rhombohedral In₄CdAs₄Se in R3m; Boltzmann equation in r2SCAN+rVV10; share of the lattice thermal conductivity that is tunnelling between modes at 300 K by the Boltzmann equation in r2SCAN: 1.39 %; ratio of the best direction's lattice thermal conductivity to the worst's at 300 K by the Boltzmann equation in r2SCAN: 1.32; lattice thermal conductivity in its worst direction at 300 K by the Boltzmann equation in r2SCAN: 8.18 W/(m K); mean width of the phonons, as a share of their frequency, at 300 K by the Boltzmann equation in r2SCAN: 1.41 %; mean lattice thermal conductivity in r2SCAN with dispersion forces at 300 K: 9.94 W/(m K)
cubic Al₆Ca₄O₁₂Te in I4̄3m; Boltzmann equation in r2SCAN; share of the lattice thermal conductivity that is tunnelling between modes at 300 K by the Boltzmann equation in r2SCAN: 22.00 %; mean width of the phonons, as a share of their frequency, at 300 K by the Boltzmann equation in r2SCAN: 3.10 %
tetragonal ordered Mg₀.₅Zn₀.₅S in P4̄m2; Boltzmann equation in r2SCAN; share of the lattice thermal conductivity that is tunnelling between modes at 300 K by the Boltzmann equation in r2SCAN: 0.51 %; ratio of the best direction's lattice thermal conductivity to the worst's at 300 K by the Boltzmann equation in r2SCAN: 1.26; lattice thermal conductivity in its worst direction at 300 K by the Boltzmann equation in r2SCAN: 15.10 W/(m K); mean width of the phonons, as a share of their frequency, at 300 K by the Boltzmann equation in r2SCAN: 0.96 %; mean lattice thermal conductivity in r2SCAN at 300 K: 17.67 W/(m K)
rhombohedral InBi₃S₆ in R3m; Boltzmann equation in r2SCAN+rVV10; share of the lattice thermal conductivity that is tunnelling between modes at 300 K by the Boltzmann equation in r2SCAN: 17.69 %; mean width of the phonons, as a share of their frequency, at 300 K by the Boltzmann equation in r2SCAN: 5.91 %; mean lattice thermal conductivity at 300 K by the Boltzmann equation in r2SCAN: 1.45 W/(m K)
chalcopyrite CdSnP2 in I-42d; Boltzmann equation in r2SCAN; share of the lattice thermal conductivity that is tunnelling between modes at 300 K by the Boltzmann equation in r2SCAN: 0.60 %; ratio of the best direction's lattice thermal conductivity to the worst's at 300 K by the Boltzmann equation in r2SCAN: 1.04; lattice thermal conductivity in its worst direction at 300 K by the Boltzmann equation in r2SCAN: 16.97 W/(m K); mean width of the phonons, as a share of their frequency, at 300 K by the Boltzmann equation in r2SCAN: 0.48 %; mean lattice thermal conductivity in r2SCAN at 300 K: 17.2 W/(m K) [observed: thermal conductivity 14 W/(m K) (chalcopyrite, 300 K)]
tetragonal Sn₂TiO₆ in P4₂/mnm; Boltzmann equation in r2SCAN; share of the lattice thermal conductivity that is tunnelling between modes at 300 K by the Boltzmann equation in r2SCAN: 3.00 %; ratio of the best direction's lattice thermal conductivity to the worst's at 300 K by the Boltzmann equation in r2SCAN: 1.19; lattice thermal conductivity in its worst direction at 300 K by the Boltzmann equation in r2SCAN: 17.65 W/(m K); mean width of the phonons, as a share of their frequency, at 300 K by the Boltzmann equation in r2SCAN: 1.40 %; mean lattice thermal conductivity in r2SCAN at 300 K: 18.8 W/(m K)
monoclinic MnAsO₄ (manganese(III) arsenate) in P2₁/c; Boltzmann equation in r2SCAN; share of the lattice thermal conductivity that is tunnelling between modes at 300 K by the Boltzmann equation in r2SCAN: 13.60 %; mean width of the phonons, as a share of their frequency, at 300 K by the Boltzmann equation in r2SCAN: 2.41 %
Zn3BeS4 in R3m; Boltzmann equation in r2SCAN; share of the lattice thermal conductivity that is tunnelling between modes at 300 K by the Boltzmann equation in r2SCAN: 1.81 %; ratio of the best direction's lattice thermal conductivity to the worst's at 300 K by the Boltzmann equation in r2SCAN: 1.14; lattice thermal conductivity in its worst direction at 300 K by the Boltzmann equation in r2SCAN: 16.86 W/(m K); mean width of the phonons, as a share of their frequency, at 300 K by the Boltzmann equation in r2SCAN: 1.16 %; mean lattice thermal conductivity in r2SCAN at 300 K: 18.48 W/(m K)
trigonal In₂Ca₂Te₅ in P3̄m1; Boltzmann equation in r2SCAN+rVV10; share of the lattice thermal conductivity that is tunnelling between modes at 300 K by the Boltzmann equation in r2SCAN: 2.25 %; ratio of the best direction's lattice thermal conductivity to the worst's at 300 K by the Boltzmann equation in r2SCAN: 4.56; lattice thermal conductivity in its worst direction at 300 K by the Boltzmann equation in r2SCAN: 0.91 W/(m K); mean width of the phonons, as a share of their frequency, at 300 K by the Boltzmann equation in r2SCAN: 1.48 %; mean lattice thermal conductivity in r2SCAN (with dispersion forces for layers and chains) at 300 K: 3.07 W/(m K)
monoclinic TaLaN₃ in P2₁/c; Boltzmann equation in r2SCAN; share of the lattice thermal conductivity that is tunnelling between modes at 300 K by the Boltzmann equation in r2SCAN: 6.94 %; ratio of the best direction's lattice thermal conductivity to the worst's at 300 K by the Boltzmann equation in r2SCAN: 1.45; lattice thermal conductivity in its worst direction at 300 K by the Boltzmann equation in r2SCAN: 4.67 W/(m K); mean width of the phonons, as a share of their frequency, at 300 K by the Boltzmann equation in r2SCAN: 1.60 %; mean lattice thermal conductivity at 300 K by the Boltzmann equation in r2SCAN: 5.38 W/(m K); mean lattice thermal conductivity in r2SCAN at 300 K in grains of 20 nm: 2.82 W/(m K)
rhombohedral BiYSe₃ in R3m; Boltzmann equation in r2SCAN+rVV10; share of the lattice thermal conductivity that is tunnelling between modes at 300 K by the Boltzmann equation in r2SCAN: 2.27 %; mean width of the phonons, as a share of their frequency, at 300 K by the Boltzmann equation in r2SCAN: 1.75 %
orthorhombic Pd₃Nb₂Se₈ in Pbam; Boltzmann equation in r2SCAN; share of the lattice thermal conductivity that is tunnelling between modes at 300 K by the Boltzmann equation in r2SCAN: 1.12 %; ratio of the best direction's lattice thermal conductivity to the worst's at 300 K by the Boltzmann equation in r2SCAN: 10.35; lattice thermal conductivity in its worst direction at 300 K by the Boltzmann equation in r2SCAN: 2.00 W/(m K); mean width of the phonons, as a share of their frequency, at 300 K by the Boltzmann equation in r2SCAN: 0.71 %; mean lattice thermal conductivity at 300 K by the Boltzmann equation in r2SCAN: 8.56 W/(m K)
monoclinic YAsP₄ in P2₁/m; Boltzmann equation in r2SCAN; share of the lattice thermal conductivity that is tunnelling between modes at 300 K by the Boltzmann equation in r2SCAN: 1.03 %; ratio of the best direction's lattice thermal conductivity to the worst's at 300 K by the Boltzmann equation in r2SCAN: 1.52; lattice thermal conductivity in its worst direction at 300 K by the Boltzmann equation in r2SCAN: 6.07 W/(m K); mean width of the phonons, as a share of their frequency, in r2SCAN at 300 K: 0.8 %; mean lattice thermal conductivity in r2SCAN at 300 K: 8.09 W/(m K)
monoclinic Sc₃AsTe₃ in P2₁/m; Boltzmann equation in r2SCAN+rVV10; share of the lattice thermal conductivity that is tunnelling between modes at 300 K by the Boltzmann equation in r2SCAN: 2.69 %; mean width of the phonons, as a share of their frequency, at 300 K by the Boltzmann equation in r2SCAN: 1.06 %
tetragonal SnGa₄Sb₂Te in I4̄2m; Boltzmann equation in r2SCAN; share of the lattice thermal conductivity that is tunnelling between modes at 300 K by the Boltzmann equation in r2SCAN: 0.89 %; ratio of the best direction's lattice thermal conductivity to the worst's at 300 K by the Boltzmann equation in r2SCAN: 1.13; lattice thermal conductivity in its worst direction at 300 K by the Boltzmann equation in r2SCAN: 12.49 W/(m K); mean width of the phonons, as a share of their frequency, at 300 K by the Boltzmann equation in r2SCAN: 0.71 %; mean lattice thermal conductivity at 300 K by the Boltzmann equation in r2SCAN: 13.53 W/(m K)
cubic WBe₄O₇ in F4̄3m; Boltzmann equation in r2SCAN; share of the lattice thermal conductivity that is tunnelling between modes at 300 K by the Boltzmann equation in r2SCAN: 1.43 %; ratio of the best direction's lattice thermal conductivity to the worst's at 300 K by the Boltzmann equation in r2SCAN: 1.00; lattice thermal conductivity in its worst direction at 300 K by the Boltzmann equation in r2SCAN: 41.99 W/(m K); mean width of the phonons, as a share of their frequency, at 300 K by the Boltzmann equation in r2SCAN: 0.57 %; mean lattice thermal conductivity in r2SCAN at 300 K: 41.99 W/(m K)